First-principles data

Task: estimate the r2SCAN+rVV10 result for KNaS3 [Cmc21].
Answer: average volume per atom 25 Å³/atom

Task: estimate the r2SCAN meta-GGA result for CaC2O4 [Pmna].
Answer: bulk modulus B 52 GPa

Q: What does r2SCAN+rVV10 give for BiTh [Pm3̄m]?
A: The maximum local magnetic moment is 0.38 μB, the spontaneous magnetization is 0.14 T, the magnitude of the spin polarization at the Fermi level is 8 % and the energy gain of the FM state over the most stable alternative spin configuration is 27 meV per magnetic atom.

Q: What does r2SCAN meta-GGA give for ordered Sr₀.₈Ca₀.₂O [I4/m]?
A: The shear modulus is 63 GPa and the E is 155 GPa.